First-principles data

Pd3NiGe2Si2 (Pm, monoclinic) was studied in MACE-MPA-0 (machine-learned potential), where its volume per atom equals 14.9 A^3/atom.
2H-SiC (P63mc, hexagonal) was studied in EDIP (force field), where its lowest q = 0 optical phonon frequency ν_opt (minus sign if imaginary) equals 304.3 1/cm.
A 2D form of PbO (cell parameters taken from SnO) was studied in PBEsol, where its electron affinity χ equals 1.80 eV.
SnBi (Pm-3m, cubic) was studied in r2SCAN, where its volume per atom equals 29.1 A^3/atom.